Computed values

| Formula | Symmetry | Theory | Result |
|---|---|---|---|
| tetragonal Ca3YIn4 | P4/mmm, no. 123 | DFT-r2SCAN | imaginary dielectric function ε2 (interband only) at 3 eV 8.8; imaginary dielectric function ε2 (interband only) at 5 eV 5.0 |
| tetragonal Cs2TlRuOF5 | I4mm, no. 107 | r²SCAN shifted to the HSE06 gap | ordinary refractive index at 589 nm 1.72; refractive index along the c axis at 589 nm 1.86 |